Calculated properties

Formula	Symmetry	Case	Method	ΔE_sub [eV]
Mn5Si3-type pentatitanium trisilicide	-	lutetium replacing titanium (Lu_Ti) (8-fold site), 1 out of 20	PBEsol	1.68
Ca2ScAg3	P4/mmm	In substituting for Ag (14-fold site), 1 in 12	PBEsol	-0.25